First-principles data

InGaZnO4 quenched into the amorphous state at 270 K ps⁻¹, O atom (bonded to 4 Zn; 2.83 Å from the defect) at an O vacancy holding one H (charge -1; as H on metal; the missing O was bonded to 1 In, 1 Ga and 2 Zn; nearest metals Ga at 1.9 Å, Zn at 2.1 Å, In at 2.3 Å, Ga at 2.4 Å and Zn at 2.5 Å) | r2SCAN meta-GGA (remark: not checked against measurements; a learned potential made the glass; metals trap two of the electrons, and in HSE06 such forms are almost never as stable as charge +1; without the cell's charged background, about 0.2 eV higher per unit of positive charge; with the core hole its sign may differ) | initial-state ΔBE(O 1s) vs. the O mean in the defect-free film -0.11 eV | initial-state chemical shift of the O 1s XPS binding energy from the same atom's defect-free value 0.17 eV